Computed values

Mn3BeB16 [P2/m, #10]
functional: r2SCAN
remark: the magnetic order is undecided
net magnetic moment: 0.0 μB per atom

Y2ZrN2S2 [Pnma, #62]
functional: r²SCAN+rVV10
net magnetic moment: 0.0 μB per atom

Ti2Zn3Si [P4mm, #99]
functional: r2SCAN
net magnetic moment: 0.0 μB per atom

TiMoAl6 [P4/mmm, #123]
functional: r2SCAN
net magnetic moment: 0.0 μB per atom

NiSiO4 [C2/m, #12]
functional: r²SCAN+U
net magnetic moment: 0.0 μB per atom

Li2(B2H7)(BH4) [Cmmm, #65]
functional: r2SCAN
net magnetic moment: 0.0 μB per atom

hexagonal barium zirconium selenide [P63/mmc, #194]
functional: r²SCANh
net magnetic moment: 0.0 μB per atom

MgBeMo2N4 [R3m, #160]
functional: r2SCAN
net magnetic moment: 0.0 μB per atom

Al2HfSe5 [R3m]
functional: r²SCAN+rVV10
net magnetic moment: 0.0 μB per atom

KCoPO4·H2O [Pc]
functional: r²SCAN+U
net magnetic moment: 0.0 μB per atom

TaMn [Pm-3m, #221]
functional: r2SCAN
net magnetic moment: 0.0 μB per atom

CaSn4 [R-3m, #166]
functional: r2SCAN
net magnetic moment: 0.0 μB per atom

YGa3N4 [P3m1, #156]
functional: r2SCAN
net magnetic moment: 0.0 μB per atom

Ca3La2MgTa2O12 [P1, #1]
functional: r2SCAN
net magnetic moment: 0.0 μB per atom

Sc9B [P-6m2, #187]
functional: r2SCAN
remark: the magnetic order is undecided
net magnetic moment: 0.6 μB per atom

LiLa2Cr3O6(CO3)2 [P-1, #2]
functional: r2SCAN
remark: the magnetic order is undecided
net magnetic moment: 0.0 μB per atom

Pt3AlO2 [P-3m1]
functional: r2SCAN
remark: the magnetic order is undecided
net magnetic moment: 0.1 μB per atom

BeMnO2 [Pna21, #33]
functional: r²SCAN+U
net magnetic moment: 0.0 μB per atom

antimony thiophosphate [P21, #4]
functional: r²SCAN+rVV10
net magnetic moment: 0.0 μB per atom

SrCuScF6 [P1]
functional: r2SCAN
remark: the magnetic order is undecided
net magnetic moment: 0.0 μB per atom

calcium selenate [Cmce, #64]
functional: r2SCAN
net magnetic moment: 0.0 μB per atom

Be2GeON2 [Cc]
functional: r2SCAN
net magnetic moment: 0.0 μB per atom

Sm16AsS15 [P4/mmm, #123]
functional: r2SCAN
remark: 4f moments left out
net magnetic moment: 0.0 μB per atom

CaLa2IrO6 [P21/m, #11]
functional: r2SCAN
remark: the magnetic order is undecided
net magnetic moment: 0.0 μB per atom